Simulation summary

Compound, Space group, Method, Calculated bandgap energy [eV]
KFe2IO6, #146, HISS, 4.52